Computed values

formula & symmetry & system & method & average Pd 3d5/2 core-electron binding energy (CEBE) in the core-hole approach [eV] & maximum Pd 3d5/2 BE difference between sites [eV] \\
\hline
ThPdBi intermetallic & F-43m, #216 & element: Pd & r2SCAN, with a core hole & 337.36 & 0.00 \\
SrPd$_{2}$Bi$_{2}$ intermetallic & P2$_{1}$/m, #11 & - & r2SCAN, with a core hole & 336.18 & 0.18 \\